orthorhombic PtRb2S in #63; a calculation of effective masses (r2SCAN on HSE06's structure, without spin-orbit coupling); hole mass in the lightest direction: 0.71 mₑ; hole mass in the heaviest direction: 5.57 mₑ; holes' distance to the next band at their edge: 0.60 eV; electrons' least distance to the next band, among the states near their edge: 0.50 eV; holes' least distance to the next band, among the states near their edge: 0.53 eV